{"formula": "ordered Ba0.5Sr0.5TiO3", "sg": "#123", "case": "-1% biaxial strain in the (110) plane", "xc": "PBE", "strain normal to the (110) plane [%]": 0.590}
{"formula": "YPt2Ga2 intermetallic", "sg": "#139", "case": "-3% biaxial strain in the (110) plane", "xc": "PBE", "strain normal to the (110) plane [%]": 6.795}